DFT results

With EAM (force field), we obtain for orthorhombic FePt3Cu2 (Cmmm) (remark: without LO-TO splitting) a highest-frequency Γ mode without LO–TO splitting of 238 cm^-1.
With PET-OMAD-S (machine-learned potential), we obtain for tetragonal Ta5Mo4Pt (P4/mmm) (remark: without LO-TO splitting) a highest-frequency Γ mode without LO–TO splitting of 234 cm^-1.
With SevenNet-l3i5 (machine-learned potential), we obtain for rhombohedral Ir3Co4 (R-3m) (remark: without LO-TO splitting) a highest-frequency Γ mode without LO–TO splitting of 317 cm^-1.
Calculations on Zr4NiBi2 (I4/mcm) with MACE-MPA-0 (machine-learned potential) (remark: without LO-TO splitting) yield a highest-frequency Γ mode without LO–TO splitting of 192 cm^-1.
Calculations on trigonal WMoAl2N4 (P3m1) with DFT-PBEsol (remark: without LO-TO splitting) yield a highest-frequency Γ mode without LO–TO splitting of 825 cm^-1.
With PET-OMat-S (machine-learned potential), we obtain for tetragonal CdSn4Te5 (I4/mmm) (remark: without LO-TO splitting) a highest-frequency Γ mode without LO–TO splitting of 116 cm^-1.
With PET-OMat-S (machine-learned potential), we obtain for orthorhombic Ag6ZnSn2 (Immm) (remark: without LO-TO splitting) a highest-frequency Γ mode without LO–TO splitting of 158 cm^-1.
Calculations on tetragonal SrMnPdAs2 (I-4m2) with DFT-PBEsol (remark: without LO-TO splitting) yield a highest-frequency Γ mode without LO–TO splitting of 216 cm^-1.